CH3CCH adsorbed on Al-terminated RuAl(100) was studied in RPBE//rev-vdW-DF2 (remark: the same calculation in rev-vdW-DF2 missed its lab check; the program warned about an electronic state), where its binding energy to the surface (negative if bound) equals -1.16 eV and its formation energy relative to CH4(g) and H2(g) equals 3.80 eV.